compound	space group	system	method	shortest O-Co distance [Å]	distance of O from the nearest ideal Co site (a vacated one) [Å]
Co	P63/mmc, no. 194	O at a vacancy trap site, ferromagnetic, O next to 5 Co	RPBE	1.90	1.49